Within ωB97X-D3(BJ), gaseous BCl2(OH) (name: dichloro(hydroxy)borane) is found to have a stockholder (Hirshfeld) charge on B of 0.22 e, a lowest Hirshfeld (stockholder) charge at any one chlorine centre of -0.09 e, a highest Hirshfeld charge on any Cl atom of -0.07 e and a Hirshfeld charge on the hydroxyl group of -0.06 e. GaAs [F-43m] (in compression along [111], other stresses relaxed) was studied in DFT (r2SCAN), where its compressive load per unit instantaneous area at 0.8% axial shortening equals 1.13 GPa, its compressive load per unit instantaneous area at 2% axial shortening equals 2.88 GPa, its compressive load per unit instantaneous area at 4% axial shortening equals 5.88 GPa, its compressive load per unit instantaneous area at 6% axial shortening equals 8.86 GPa, its compressive load per unit instantaneous area at 8% axial shortening equals 11.9 GPa and its compressive load per unit instantaneous area at 10% axial shortening equals 14.7 GPa. Within optB88-vdW//rev-vdW-DF2, CCN* → C2* + N* on Co/Si-terminated CoSi(100) (remark: not checked against measurements) is found to have an energy change of the surface reaction, each species adsorbed on its own of 0.54 eV. Within PBE0-D3(BJ), gaseous TaCl5(CO) is found to have a d<sub>min</sub>(Ta-Cl), central atom to ligand of 2.254 Å, a longest Ta-Cl bond length, centre to ligand of 2.322 Å, a Ta-C bond distance, center to ligand of 2.359 Å, a partial charge on the central Ta from IAO population analysis of 1.24 e and a Bader charge of the central Ta atom of 2.64 e. Within rev-vdW-DF2//r2SCAN+rVV10, the etch step *Al + *Br → AlBr(g) (the Al is an adatom, and takes Br from the terrace) on Al(111) with 0.9 Br/nm² on the terrace (surface unit cell of 1.10 nm²) (remark: not checked against measurements) is found to have a ΔE<sub>r</sub> for forming the separated products of 1.02 eV, a ΔE<sub>rxn</sub> before desorption of the products of -0.22 eV, an energy to desorb the gaseous product of 1.24 eV, an E(adsorbed product, lowest form found) − E(reactant state) of -0.40 eV and a desorption energy of the gaseous product relative to its most stable adsorbed state found of 1.42 eV. a free-standing (011) slab of polar orthorhombic (Pca21) ZrO<sub>2</sub> with 8 cation layers (polar axis c, with 1 × (O added as a peroxide) on each face per 38 Å² cell, faces named by its polarization as cut) was studied in HSE06 on r2SCAN+rVV10 geometries (remark: not checked against measurements), where its parent bulk phase energy with the monoclinic (P21/c) bulk set to zero equals 62.7 meV per cation. Within PBE0-D3(BJ)//ωB97X-D3(BJ), the gas-phase dissociation c-C5H10 → C5H9 (SMILES [CH]1CCCC1) + H (parent molecule: cyclopentane) (remark: not checked against measurements) is found to have a bond dissociation energy (BDE) at 0 K of 3.89 eV. Within r2SCAN+rVV10//PBE0-D3(BJ), the gas-phase reaction WOBr2 → WOBr + Br (remark: not checked against measurements; a ground state's spin is unsure) is found to have a heat of reaction, ΔH, at 298 K of 397.3 kJ mol⁻¹. surface-bound PF<sub>3</sub> on silicon-terminated tetragonal MoSi<sub>2</sub>(112) was studied in RPBE//rev-vdW-DF2 (remark: the same calculation in rev-vdW-DF2 missed its lab check), where its energy of adsorption (negative = exothermic) equals 0.29 eV and its ΔE<sub>form</sub> with HF, PH<sub>3</sub> and H<sub>2</sub> gases as the energy reference equals -0.73 eV. Within detailed balance with unit sticking on RPBE//rev-vdW-DF2, the adsorbed TaCl<sub>5</sub> species on the N-terminated (10-11) facet of ε-phase TaN (remark: the same calculation in rev-vdW-DF2 missed its lab check on binding energies) is found to have a log10(k<sub>d</sub>/s⁻¹) for desorption at 200 °C of -5.2, a log10(k<sub>d</sub>/s⁻¹) for desorption at 300 °C of -1.3 and a log10(k<sub>d</sub>/s⁻¹) for desorption at 400 °C of 1.4. orthorhombic LaYO3 [Pnma] was studied in DFT-PBEsol (remark: a very soft mode makes the permittivity uncertain along one axis), where its ε(0) (at 0 K) equals 43. HCOOH adsorbed on amorphous Al2O3 with 7.2 OH per nm² (coverage 0.90 per nm², reacted: split into CHO2 (on Al) and H (on O), 1 O-H bond opened) was studied in r2SCAN+rVV10 (remark: not checked against measurements; one small patch, and a learned potential made the glass; the surface is metastable, as it has a lower form; other products may be lower), where its energy of reactive adsorption from the gas phase, negative for exothermic adsorption equals -1.44 eV. Within r2SCAN+rVV10, rutile TiO2 with 1 In for Ti and 1 interstitial H in 8 formula units (lowest arrangement found, stress-free, space group P1, the ideal rutile cell's axes a ≤ b) (remark: not checked against measurements; undoped rutile TiO2 comes out much too soft; includes local shifts around the defects) is found to have a mean Ti polar displacement ⟨u<sub>a</sub>⟩ of 0.061 Å, a polar displacement parallel to b averaged over titanium sites of 0.017 Å, a mean polar displacement Δ_Ti along c of 0.010 Å and an ionic polarisation using formal charges of 11.2 μC/cm2. A surface Ti atom (bonded to 8 Si, and to Cl of the adsorbate; level with the adsorbate-free surface's top heavy atom) beside intact adsorbed HCl on pristine (001) facet of C54-type TiSi<sub>2</sub> (adsorption density 0.64 nm⁻²) was studied in PBEsol ΔSCF on r2SCAN+rVV10 geometries (remark: its lab check passed, but had no case like this; the thin slab distorts; the surface is metastable, as it has a lower form; its calibration, in a metal, may not carry over; at best metastable, as a reacted form is lower), where its E<sub>B</sub>(Ti 2p3/2) (E<sub>F</sub> = 0, calibrated to one experimental line) equals 453.85 eV. A vacancy of F in CaF2 [Fm-3m] (in its lowest form at each charge) was studied in DFT (r2SCAN) (remark: not checked against measurements), where its elastic dipole P at charge -1, Fermi level at the valence band maximum, with P<sub>ij</sub> = P δ<sub>ij</sub> (positive for expansion of the host) equals 4.8 eV. The reaction O-H* + HfCpCl3 → O-HfCl3* + CpH (HfCpCl3 = trichloro(cyclopentadienyl)hafnium) on amorphous Ta<sub>2</sub>O<sub>5</sub> film surface with an areal OH density of 4.7/nm² (1.27 nm² supercell, gas pressure 10 Pa) was studied in transition-state theory on ωB97M-V//r2SCAN+rVV10 (remark: r2SCAN+rVV10 missed its lab check on sticking probabilities; includes a surface proton's move; one patch of a glass that a learned potential made; other bonds change too; the slab has a lower form; with estimated vibrations), where its log10 k<sub>fwd</sub> (k<sub>fwd</sub> in s⁻¹, adsorbed reactant) at 250 °C equals -1.5. Cl at an interstitial site in amorphous In-Ga-Zn oxide (In:Ga:Zn = 1:4:1 at. ratio) (at a site where it rests at charge -1 as a chloride ion, with Cl bonded to Ga at 2.29 Å, Fermi level at the conduction band minimum, against ½Cl2) was studied in HISS (remark: a learned potential made the glass; not checked against measurements; one site in one model), where its formation energy in charge state -1 equals -1.28 eV. orthorhombic HfSi [Pnma] (0.2 at.% Si-rich) was studied in RPBE + transition-state theory with r2SCAN vibrations (remark: the same calculation in r2SCAN missed its lab check on diffusion in compounds; a lower path may exist), where its E<sub>a</sub> of the formula-unit net-transport diffusivity (not tracer) at 300 °C, ∥ b equals 3.82 eV, its lg(D<sub>∥b</sub>/(cm²/s)) for net, non-tracer transport of complete formula units, T = 100 °C equals -54.0, its lg(D<sub>∥b</sub>/(cm²/s)) for net, non-tracer transport of complete formula units, T = 300 °C equals -36.3 and its lg(D<sub>∥b</sub>/(cm²/s)) for net, non-tracer transport of complete formula units, T = 400 °C equals -31.2. a peroxide O-O bond arising from self-trapping of holes (net charge +2) in amorphous In-Ga-Zn-O with [In]:[Ga]:[Zn] = 2:1:2 (average taken over sites lying at the VB edge E<sub>V</sub>) was studied in DD-PBE0 (remark: a learned potential made the glass; not checked against measurements, and a related check on crystals missed), where its charge-state transition level (2+/0) under the CBM equals 1.88 eV and its charge-state transition level (2+/0) referenced to the VBM equals 1.30 eV. The reaction Ru(EtCp)2 → C14H17Ru* + H* (by C-H scission; Ru(EtCp)2 = bis(ethylcyclopentadienyl)ruthenium) at a full inhibitor layer of bis(dimethylamino)dimethylsilane (bound by SiMe2(NMe2)2 → SiC6H17N2* + ½ H2; 2.0 per nm²), less one molecule per cell, on clean (110) facet of Mo (1.54 nm² surface unit cell) was studied in r2SCAN+rVV10 (remark: not checked against measurements; an unconfirmed saddle; the inhibitors move aside, over an unknown barrier), where its energy of the transition state with respect to the separated reactants equals -2.15 eV and its shift of the transition-state energy by the inhibitor, inhibited less uninhibited surface, each at its best site equals 0.94 eV. The reaction O-H* + ZrCl4 → O-ZrCl3* + HCl (first ligand exchange) on hydroxylated monoclinic HfO2(001), with 7.6 bridging OH per nm² (1.06 nm² surface cell) was studied in r2SCAN+rVV10 (remark: charges from the smooth valence density), where its Bader atomic charge on the reacting H centre at the saddle point equals 0.48 e, its Bader atomic charge on the reacting Zr centre at the saddle point equals 2.51 e and its Bader atomic charge on the reacting Cl centre at the saddle point equals -0.53 e. Within ωB97M-V/SMD//B3LYP-D4, the cleavage of the Ti–O bond by HF in water for the TiF<sub>3</sub>-OTi(OH)<sub>3</sub> cluster model of TiO<sub>2</sub> (3 extra explicit H2O, [etchant] = 1 M, incoming ligand coordinates to the metal first) (remark: this method missed its lab check; rough, as its top isn't a saddle; the metal has fewer neighbors than in many solids, so may react far more easily than its film; the metal may hold too few waters; ωB97M-V's barriers on metals are below measured ones; forms with a further bridge, which can be much lower, were left out) is found to have a ΔG‡(25 °C, largest rise from reactants or any earlier minimum) of 47.7 kJ mol⁻¹ and a log10 of the Eyring rate constant per bond (s⁻¹) at 25 °C and 1 M etchant of 4.4. Within transition-state theory on RPBE//r2SCAN+rVV10, the etch step (*Ge)(*GeH)(*Si)SiF + HF(g) → (*Ge)(*Si)SiF2 + *GeH2 (HF breaking the Si-Ge dimer bond) on Si<sub>0.5</sub>Ge<sub>0.5</sub>(100)-(2×1) with its dimer atoms each bearing one H (starting geometry around one Si atom: bonds of 1.61 Å (Si-F), 2.36 Å (Si-Si), 2.39 and 2.45 Å (Si-Ge), in a cell of 1.22 nm²) (remark: r2SCAN+rVV10 missed its lab check on barriers; one random arrangement of the alloy) is found to have a log10 r (r in s⁻¹ per free site) from the gas phase at 1 Torr, 25 °C of -18.5, a log10 r (r in s⁻¹ per free site) from the gas phase at 1 Torr, 250 °C of -9.2 and a log10 r (r in s⁻¹ per free site) from the gas phase at 1 Torr, 600 °C of -4.1. AlH2F adsorbed on Al-terminated γ-TiAl(110) was studied in rev-vdW-DF2 (remark: a bond is so stretched that an adsorbate may be little more than its pieces), where its nearest-neighbour Al_ads–Ti_surf distance equals 2.64 Å, its minimum Al(ads)-Al(surf) bond distance equals 2.77 Å, its nearest-neighbour H_ads–Ti_surf distance equals 1.84 Å, its nearest-neighbour H_ads–Al_surf distance equals 1.76 Å, its intra-adsorbate Al–F bond length equals 1.67 Å and its intra-adsorbate Al–H bond length equals 1.82 Å. Within DD-PBE0 + transition-state theory with r2SCAN prefactors, an interstitial H<sub>2</sub> in amorphous InGaZnO_x (In:Ga:Zn = 5:1:3) (averaged over void-adjacent sites) (remark: a learned potential made the glass; not checked against measurements) is found to have a log10 of the rate per second for H<sub>2</sub> converting to one H on a metal site and a hydroxyl, lowest-barrier path, charge 0, at 100 °C of 7.3, a log10 of the rate per second for H<sub>2</sub> converting to one H on a metal site and a hydroxyl, lowest-barrier path, charge 0, at 250 °C of 8.7 and a log10 of the rate per second for H<sub>2</sub> converting to one H on a metal site and a hydroxyl, lowest-barrier path, charge 0, at 400 °C of 9.4. Within PBEsol on r2SCAN+rVV10 geometries, a free-standing (001) film of 6 cation layers cut from polar orthorhombic (Pca21) Hf0.5Zr0.5O2 (polar axis c, Hf and Zr in alternate planes, 1×2 cell, with 1 × (O²⁻ added on the positive face and O²⁻ taken off on the negative face) per 53 Å² cell) (remark: not checked against measurements) is found to have a parent bulk phase energy with the monoclinic (P21/c) bulk set to zero of 55.8 meV per cation. Within RPBE//rev-vdW-DF2, the reaction CH<sub>2</sub>CH* → CH<sub>2</sub>* + CH* on Si-terminated IrSi(011) (axes b < a < c) (remark: not checked against measurements) is found to have an energy change of the surface reaction, each species adsorbed on its own of 1.01 eV. Within r2SCAN-D4//ωB97X-D3(BJ), Co(OH)⁻ formation by electron attachment to gas-phase CoO(OH) with loss of a neutral oxygen atom (remark: not checked against measurements) is found to have a 0 K thermochemical threshold energy of 3.75 eV. Mn-doped tetragonal (P42/nmc) ZrO<sub>2</sub> with Mn on 9.38% of cation sites and compensating vacancies on 4.69% of O sites (zero pressure, one Zr<sub>29</sub>Mn<sub>3</sub>O<sub>61</sub> SQS) was studied in DFT (r2SCAN) (remark: the same calculation in r2SCAN+rVV10 missed its lab check; an electronic state is unsure), where its mean strain-clamped static permittivity, electronic plus ionic equals 42.5, its minimum principal static dielectric constant (clamped, constant strain) equals 23.3, its intermediate principal static dielectric constant at constant strain equals 46.0 and its greatest principal value of the static relative permittivity tensor at zero strain change equals 58.0. the polar Pca2₁ phase of Hf<sub>0.5</sub>Zr<sub>0.5</sub>O<sub>2</sub> with 12.5 cat.% Gd and compensating vacancies on 3.12% of O sites (0 GPa, Hf<sub>14</sub>Zr<sub>14</sub>Gd<sub>4</sub>O<sub>62</sub> quasirandom supercell, single configuration, single domain, 1-axis on the long axis, 3-axis on the polarization vector as defined from cubic fluorite) was studied in DFT (r2SCAN) (remark: not checked against measurements), where its stiffness coefficient C44 equals 74 GPa, its stiffness coefficient C55 equals 57 GPa and its stiffness coefficient C66 equals 96 GPa. A Mo atom (in Cl3MoO; bonded to O and 3 Cl, and to Si of the surface) of reacted MoOCl4 (split into Cl3MoO (on Ni and Si) and Cl (on Si)) on pristine (010) facet of Pnma NiSi (smallest lattice constant b) (adsorption density 0.89 nm⁻²) was studied in r2SCAN on r2SCAN+rVV10 geometries (remark: the thin slab distorts; the surface is metastable, as it has a lower form; other products may be lower), where its ground-state Bader charge of Mo equals 1.47 e, its Q<sub>Bader</sub> of Mo (final state, incl. core-hole charge) equals 1.05 e and its number of electrons gained by the adsorbate on core-hole formation from Bader analysis, which overestimates the charge transfer equals 1.23. Within PBE0-D3(BJ) on r2SCAN+rVV10 geometries, the reaction Ta-N + H2O → Ta-OH + H-N of one molecule with one Ta-N bond in amorphous Ta3N5 (at one 1.91 Å bond picked as typical, with the attacked Ta bonded to 4 N, and the leaving N to 3 Ta at angles of 109° and 133° to the bond) (remark: a learned potential made the glass) is found to have a calculated supercell bandgap at the Γ point prior to insertion of the molecule of 3.05 eV.